Simulation summary

[r2SCAN (on a learned potential's structures, which DFT didn't relax again where its forces were small, with any size correction from that potential's own relaxations)] orthorhombic gadolinium chromite, ion: O, by: vacancy, charge: 0, directions: 1: neutral oxygen vacancy migration barrier along the lowest-energy path = 2.54 eV